{"compound": "(0001) Sc2S3 surface", "space_group": "R-3c", "method": "HSE06, with the vacuum from r²SCAN", "IP_HSE06 [eV]": 8.09, "EA (HSE06) [eV]": 5.50}
{"compound": "HfO2: monoclinic HfO2 with 3 H added, in charge state +1, structure 283c1d", "method": "r2SCAN meta-GGA", "energy difference ΔE with respect to the starting configuration [eV]": -1.40}
{"compound": "TlCdAsS3", "space_group": "Cmce", "method": "HSE06 hybrid DFT", "calculated E_g^dir [eV]": 2.44}
{"compound": "BaRuSi", "space_group": "P4/nmm", "method": "DFT (PBE)", "ρ_calc [g/cm³]": 5.04, "E_compound − E_competing phases [meV/atom]": -25, "cohesive energy per atom [eV atom⁻¹]": 4.96, "DOS at E_F [per eV per atom]": 0.59}
{"compound": "Cs2Pd7Sb2", "space_group": "P321", "method": "r²SCAN+rVV10", "total magnetic moment per atom [Bohr magnetons per atom]": 0.0}
{"compound": "Mg2Hg", "space_group": "Pnma", "method": "r2SCAN meta-GGA", "total magnetic moment per atom [Bohr magnetons per atom]": 0.0}
{"compound": "(110) Ti4MoSiSb2 surface", "space_group": "I4/mcm", "method": "r2SCAN meta-GGA", "specific surface energy [J/m^2]": 1.6}
{"compound": "(110) Hf3Os surface", "space_group": "Pm-3m", "method": "DFT (PBE)", "vacuum work function [eV]": 3.0}